DFT results

At the HSE level, H2Si2O3 in P321 shows a calculated band gap of 8.32 eV. According to r²SCAN, AlBO3 in C2/m has a calculated band gap of 6.95 eV. According to HSE, MnMoO4 in Pnma has a calculated band gap of 3.94 eV. At the r²SCAN+rVV10 level, Ag2Bi4Se7 in R-3m (remark: without spin-orbit coupling) shows a calculated band gap of 0.00 eV.